Within r2SCAN+rVV10, the reaction SiH3CH3(g) → SiH2CH3* + H* (dissociative adsorption) at two top atoms that surface each other across a trough (bare Si and bare Si) on otherwise H-terminated Si(110) (1.25 nm² cell) is found to have a TS distance between the two Si atoms that become bonded of 3.38 angstrom, a transition-state interatomic distance of the H–Si bond made in the reaction of 1.72 angstrom, a d(Si–H) at the TS (bond cleaved) of 1.62 angstrom and a lower bound on the TS imaginary frequency of 64 cm^-1.